ZrSiC2 (space group R3m), +2.25% uniaxial strain along [0001] by DFT (r2SCAN) (remark: without LO-TO splitting) => highest-frequency Γ mode without LO–TO splitting 745 cm-1